Computed values

The P_Si defect in diamond cubic Si (substituted fraction x = 1/54) was studied in PET-OMat-S (machine-learned potential), where its substitution energy equals 0.06 eV. Mg substituting for Li in LiAlPI (space group R3m) (1 in 7) was studied in DFT (LDA), where its substitution energy equals -0.61 eV. Within hybrid DFT (HSE06), the (110) surface of InAlN2 (space group I-42d) (6.6 Å film) is found to have a calculated band gap of 2.08 eV. In the lab, Al0.5In0.5N (alloy, wurtzite, P63mc) shows an optical gap of 2.56 eV (film, sputtered on sapphire, degenerate n-type 10^20-10^21 cm-3, Burstein-Moss shifted). Within DFT (PBEsol), the (11-20) surface of Cd2SeTe (space group P3m1) (8.9 Å film) is found to have a calculated band gap of 1.52 eV. The Cl_S defect (site 3 of 5) in Ta2Mo2S5Te3 (space group Cm, #8) (substituted fraction x = 1/10) was studied in vdW-DF-C09 (remark: doubtful: it includes the strain energy of another functional's geometry), where its substitution energy equals -0.34 eV. A sheet of ZrTe2 (space group P-3m1) (1 layer) was studied in DFT (LDA), where its work function equals 5.10 eV. Within DFT (PBEsol), the Sb_Ta defect in TaSiC2 (space group P6_3mc, #186) (dopant: Sb, 25%) is found to have a density of states within about 0.4 eV of the Fermi level of 0.256 states/eV per atom. Within DFT (PBEsol), the (10-10) surface of TiN (space group P63/mmc) (10.1 Å film) is found to have a work function of 3.26 eV. Experiment gives TiN (Fm-3m) a work function of 3.75 eV.